First-principles data

formula; space group; theory; result
Hf5Ge3; P63/mcm, hexagonal; DFT (r2SCAN); "intraband plasma frequency Ωp 3.1 eV; vF,rms 0.44 ×10⁶ m/s; electron–phonon coupling-weighted log-average phonon energy ħω_log 14 meV; root-mean-square phonon energy ħω_2 weighted by electron–phonon coupling 16 meV; electron-phonon coupling constant λ times mean square phonon energy 70 meV²; energy below which phonons contribute 50% of the EPC constant λ 13 meV"
Sm3Ru2Ge4; C2/m, monoclinic; DFT (r2SCAN); "intraband plasma frequency Ωp 2.8 eV; vF,rms 0.38 ×10⁶ m/s; total DOS at the Fermi level (both spins) 0.41 per eV per atom; electron–phonon coupling constant λ 0.42; transport EPC parameter 0.44; phonon energy at which the cumulative transport electron-phonon coupling reaches half its total 13 meV"
Sc2PtAuGe2; P3m1, trigonal; PBEsol + spin-orbit coupling; "plasma frequency along the a axis 3.8 eV; plasma energy along the c axis 2.9 eV"
WNiP2; P63/mmc, hexagonal; DFT (r2SCAN); "plasma frequency along the a axis 3.4 eV; plasma energy along the c axis 3.6 eV"
Hf4AlC2S; P-6m2, hexagonal; PBEsol + spin-orbit coupling; "intraband plasma frequency Ωp 3.2 eV; vF,rms 0.50 ×10⁶ m/s; electron–phonon coupling-weighted log-average phonon energy ħω_log 23 meV; root-mean-square phonon energy ħω_2 weighted by electron–phonon coupling 32 meV; electron-phonon coupling constant λ times mean square phonon energy 220 meV²; energy below which phonons contribute 50% of the EPC constant λ 21 meV"
C14 Laves phase Mg2Cu3Si; -; DFT (r2SCAN); "intraband plasma frequency Ωp 5.4 eV; vF,rms 0.87 ×10⁶ m/s; electron–phonon coupling-weighted log-average phonon energy ħω_log 24 meV; root-mean-square phonon energy ħω_2 weighted by electron–phonon coupling 27 meV; electron-phonon coupling constant λ times mean square phonon energy 150 meV²; energy below which phonons contribute 50% of the EPC constant λ 26 meV"
SrPdGeN; P4/nmm, tetragonal; DFT (r2SCAN); "intraband plasma frequency Ωp 3.4 eV; vF,rms 0.58 ×10⁶ m/s; total DOS at the Fermi level (both spins) 0.23 per eV per atom; electron–phonon coupling constant λ 0.38; transport EPC parameter 0.38; phonon energy at which the cumulative transport electron-phonon coupling reaches half its total 22 meV"
Hf3C2N; Immm, orthorhombic; PBEsol + spin-orbit coupling; "plasma frequency along the a axis 5.6 eV; ωp (E ∥ b) 6.0 eV; plasma energy along the c axis 5.5 eV"